According to r2SCAN, ordered In₀.₄Ga₀.₂Al₀.₄Sb [Imm2] has a formation energy of -0.2 eV per atom.
According to PET-OMat-S (machine-learned potential), Pb₂CdS₂Se [P3̄m1] has a formation energy of -0.5 eV per atom.